According to PBEsol on r2SCAN geometries, a single interstitial Sn atom in a-Si2N2O (charge state q = +2, electron chemical potential at midgap, average over the cells' most stable sites) (remark: not checked against measurements; a learned potential made the glass; the guest binds to a flaw of the glass in some cells) has a solution energy with bulk tin as the reference state of 2.59 eV and a solution energy relative to a free tin atom of -0.98 eV.
According to PBEsol on r2SCAN geometries, Pt on Os's site in OsAl (space group Pm-3m) (rich limits set by the pure elements or spontaneous vacancies, ignoring other compounds) (remark: not checked against measurements) has a Pt impurity formation energy in the Os-rich limit, referenced to bulk Pt of -1.66 eV and a Pt impurity formation energy in the Al-rich limit, referenced to bulk Pt of -2.36 eV.
At the DFT (r2SCAN) level, antimony incorporated on the nitrogen sublattice in cubic hafnium mononitride (space group Fm-3m, cubic) (rich limits from the elemental reference phases or the onset of spontaneous vacancy formation, neglecting secondary compound phases) (remark: not checked against measurements) shows a Sb impurity formation energy in the Hf-rich limit, referenced to bulk Sb of 7.06 eV and a Sb impurity formation energy in the N-rich limit, referenced to bulk Sb of 7.95 eV.
At the HSE06 on r2SCAN geometries level, an extra La atom in amorphous Y2Si2O7 (charge +3, Fermi level at mid-gap, mean over cells' lowest sites) (remark: not checked against measurements; a learned potential made the glass) shows a solution energy relative to a free lanthanum atom of -8.67 eV.
At the RPBE on rescaled r2SCAN geometries level, O trapped at a vacancy of C in V2AlC (space group P63/mmc) (O next to 6 V, including the vacancy's formation, O taken from O2 gas, removed C referred to the pure element) (remark: not checked against measurements) shows an energy of solution ΔE_sol (ZPE not included) of -1.37 eV and an E_sol incl. r2SCAN ZPE of -1.33 eV.
According to DFT (r2SCAN), antimony incorporated on the platinum sublattice in cubic platinum dialuminide (space group Fm-3m, cubic) (rich limits from the elemental reference phases or the onset of spontaneous vacancy formation, neglecting secondary compound phases) (remark: not checked against measurements) has a Sb impurity formation energy in the Pt-rich limit, referenced to bulk Sb of 2.51 eV and a Sb impurity formation energy in the Al-rich limit, referenced to bulk Sb of -0.39 eV.
According to RPBE on r2SCAN geometries, magnesium incorporated on the nickel sublattice in cubic trinickel silicide (space group Pm-3m, cubic) (rich limits from the elemental reference phases or the onset of spontaneous vacancy formation, neglecting secondary compound phases) (remark: not checked against measurements) has a Mg impurity formation energy in the Ni-rich limit, referenced to bulk Mg of 0.77 eV and a Mg impurity formation energy in the Si-rich limit, referenced to bulk Mg of 0.20 eV.
At the DFT (r2SCAN) level, rhenium incorporated on the zirconium sublattice in cubic zirconium monocarbide (space group Fm-3m, cubic) (remark: not checked against measurements) shows a Re impurity formation energy, referenced to bulk Re and bulk Zr of 3.23 eV.
At the PBEsol on r2SCAN geometries level, zinc incorporated on the iridium sublattice in orthorhombic iridium monosilicide (space group Pnma, orthorhombic) (remark: not checked against measurements) shows a Zn impurity formation energy, referenced to bulk Zn and bulk Ir of 1.02 eV.
At the HSE06 on r2SCAN geometries level, a single Ti impurity atom in fluorosilicate glass (FSG) (SiOF) with 7% F (charge state q = +2, electron chemical potential at midgap, average over the cells' most stable sites) (remark: not checked against measurements; the glass is a bond-switching model) shows a solution energy relative to a free titanium atom of -3.68 eV.
At the optB86b-vdW on r2SCAN geometries level, silicon incorporated on the hafnium sublattice in cubic hafnium monocarbide (space group Fm-3m, cubic) (remark: not checked against measurements) shows a Si impurity formation energy, referenced to bulk Si and bulk Hf of 5.56 eV.
At the optB86b-vdW on r2SCAN geometries level, ruthenium incorporated on the silicon sublattice in orthorhombic dinickel silicide (space group Pnma, orthorhombic) (rich limits from the elemental reference phases or the onset of spontaneous vacancy formation, neglecting secondary compound phases) (remark: not checked against measurements) shows a Ru impurity formation energy in the Ni-rich limit, referenced to bulk Ru of 1.38 eV and a Ru impurity formation energy in the Si-rich limit, referenced to bulk Ru of 2.99 eV.